Computed values

- ZrO2 with the monoclinic P21/c structure, Ga acceptors on 12.5% of the cation sublattice, O-site vacancies (3.12%) providing charge compensation, film constrained in plane to the (111) net of the polar phase, biaxially strained by -2%, own lowest-energy orientation, alloy modeled by one Zr28Ga4O62 SQS: r2SCAN (remark: not checked against measurements; the monoclinic phase is strongly distorted) short lattice constant of the pseudocubic cell 5.069 angstrom, intermediate pseudocubic lattice parameter 5.153 angstrom, pseudocubic long-axis length 5.376 angstrom
- reaction of adsorbed TiF4 with adsorbed AlI2 to give adsorbed AlFI2 and adsorbed TiF3 on Al-terminated γ-TiAl(110): optB88-vdW//rev-vdW-DF2 (remark: the same calculation in rev-vdW-DF2 missed its lab check) activation energy Ea (reference: reactants adsorbed separately) 0.60 eV